Computed values

MgBeZn4Te6 (P3m1); PET-OMat-S (machine-learned potential) (remark: without LO-TO splitting); highest optical phonon frequency at Γ 459 1/cm
SbGaTe3 (P21/m); MACE-MPA-0+D3(BJ) (machine-learned potential); arithmetic mean of the Voigt and Reuss shear moduli 9.96 GPa; E_Hill 27.03 GPa; polycrystalline Poisson's ratio ν (Hill average) 0.357
Ba2AuIn3 (Cm), at 4 GPa; DFT (r2SCAN); cell parameter a 11.45 angstrom; lattice parameter b 4.999 angstrom; unit cell dimension c 8.221 angstrom; ρ_calc 7.935 g/cm³; average nearest-neighbor distance 3.038 angstrom; shortest bond length from Au to its first coordination sphere 2.840 angstrom
rhombohedral Ti2FeZn3 (No. 166); DFT (PBEsol) (remark: doubtful); total magnetic moment per atom 0.00 μB/atom
orthorhombic Sn2F3Cl (No. 63); DFT (PBEsol); formation energy from the elements -1.94 eV atom⁻¹
tetragonal Mg2ZrRh4In (No. 123); DFT (r2SCAN); resistivity ρ at 300 K 6.5 μΩ·cm
monoclinic ordered Y2In1.5Ga0.5Se (No. 6); DFT (LDA) (remark: doubtful: it includes the strain energy of another functional's geometry); Y2Ga2Se–Y2In2Se mixing energy (R-3m endmembers as reference) 9.261 meV per atom
hexagonal W2AlC (No. 194), -0.75% biaxial strain in the (10-10) plane; optB88-vdW; cell volume per atom 13.2 Å3/atom
monoclinic Na2ZnGeS3Te (No. 8); optPBE-vdW; cell volume per atom 24.8 Å3/atom
orthorhombic Y2SSe2 (No. 71); DFT (r2SCAN); directionally averaged hole effective mass (harmonic mean) 0.444 m_0
tetragonal Ta3Mo2Co (No. 123); LAK; DOS within ~0.2 eV of E_F 0.731 states/eV per atom
LiSnBr3 (P21/m), +1.12% shear strain between [100] and [010]; CHGNet 0.3.0 (machine-learned potential); energy relative to the unstrained structure 0.021 meV per atom; shear stress component 0.012 GPa
hexagonal SrAuSb (No. 187), +1.6% uniaxial strain along [11-20], other dimensions held; DFT (PBEsol); min. optical phonon freq. at Γ (imag. as negative) 29.75 1/cm
Au2MgSiTe4 (I-4); DFT (r2SCAN); min. optical phonon freq. at Γ (imag. as negative) 11.11 1/cm
tetragonal VNi2Ag (No. 123); hybrid DFT (HSE06) (remark: without LO-TO splitting); highest optical phonon frequency at Γ 302 1/cm
trigonal MgCO3 (No. 150), -2% uniaxial strain along [0001]; DFT (LDA); computed direct gap E_g,dir 5.097 eV
orthorhombic ordered EuMgSi0.5Ge0.5 (No. 26); hybrid DFT (HSE06); cell volume per atom 24.8 Å3/atom
monoclinic Na2CuGaF6 (No. 12); DFT (r2SCAN); formation energy from the elements -2.59 eV atom⁻¹
monoclinic Ti2Mo (No. 12); hybrid DFT (HSE06); computed band gap E_g 0.00 eV
monoclinic KTiO3 (No. 12); HSEsol+SOC; min. optical phonon freq. at Γ (imag. as negative) 99.44 1/cm
W6IrNi (Pm-3), on the lattice of Nb6IrNi; rev-vdW-DF2; DOS within ~0.2 eV of E_F 1.327 states/eV per atom
monoclinic Cu2CdGeS3Se (No. 8); DFT (PBEsol); θ_D from elastic constants 290.2 K
tetragonal CsPbBr3 (No. 140), +0.8% biaxial strain in the (110) plane; DFT (LDA); energy relative to the unstrained structure 0.797 meV per atom; mean in-plane stress σ_∥ (positive = tensile) 0.429 GPa
tetragonal BaMnGa2Ge (No. 123); DFT (PBEsol); min. optical phonon freq. at Γ (imag. as negative) 101.3 1/cm